r2SCAN meta-GGA predicts that tetragonal Ti<sub>8</sub>CuAg<sub>3</sub> (space group P4/mmm) has a phonon energy below which half of the resistivity at 77 K lies of 12 meV.